According to PW91, cubic SnNiCo2 in F-43m has a magnetic moment of 0.7 μB per atom.
At the DFT-PBEsol level, CaTiO3 in P4mm (on the lattice of SrTiO3) (remark: without LO-TO splitting) shows a highest-frequency Γ mode without LO–TO splitting of 634 cm⁻¹.